Simulation summary

Task: estimate the vdW-DF-cx result for a (100)-oriented Sn₃InLa₃ surface in C2/m (11.4 Å film).
Answer: computed bandgap 0.00 eV

Q: What does HSE06 give for the (010) surface of HfMoSb4 in Cm (5.4 Å film)?
A: The computed bandgap is 0.00 eV.

Q: What does r2SCAN give for a (110)-oriented Ir₂Ca₃B surface in C2/c (12.2 Å film)?
A: The computed bandgap is 0.00 eV.

Q: What does LDA give for Sb₂SSeTe in P2₁/m (remark: doubtful: the gap is so narrow that the bands may be crossed or inverted)?
A: The computed bandgap is 0.09 eV.

Q: What does HSE06 give for the (11-20) surface of Eu2PBr in R-3m (4.2 Å film)?
A: The computed bandgap is 1.57 eV.

Q: What does HSE12s give for Ge₃Si in Pmm2?
A: The computed bandgap is 0.63 eV.

Q: What does HSE06 give for a (100)-oriented Au₂CoLa₅ surface in Pbam (4.5 Å film)?
A: The computed bandgap is 0.00 eV.

Task: estimate the HISS result for Sc₄SbTe₃ in I4/mmm.
Answer: computed bandgap 0.00 eV

Task: estimate the HSE12s result for TiSb in P213.
Answer: computed bandgap 0.00 eV

Task: estimate the HISS+SOC result for a (010) surface slab of Mo₂WTa (about 9 Å thick (on the ordered crystal's own axes), with Ru for the outermost Mo).
Answer: computed bandgap 0.00 eV

Task: estimate the TASK result for B2 ThSe.
Answer: computed bandgap 0.00 eV
As measured, ThSe (Fm-3m) has a band gap of 0 eV (a metal, no gap).

Q: What does HISS+SOC give for a (100)-oriented CdCs₂GeTe₄ surface in I4̄2m (9.0 Å film)?
A: The computed bandgap is 2.13 eV.

Q: What does BEEF-vdW give for a (010)-oriented USi surface in Pnma (7.0 Å film)?
A: The computed bandgap is 0.00 eV.

Q: What does PBEsol give for a (010)-oriented Au₄TiMg surface in Cmmm (17.2 Å film)?
A: The computed bandgap is 0.00 eV.

Task: estimate the HSE12s result for the (10-10) surface of Ru3CuAl2 in P-3m1 (10.9 Å film).
Answer: computed bandgap 0.00 eV

Task: estimate the rVV10 result for a (100)-oriented Pd₂NpSi₂ surface in I4/mmm (6.0 Å film) (remark: not the ground state).
Answer: computed bandgap 0.00 eV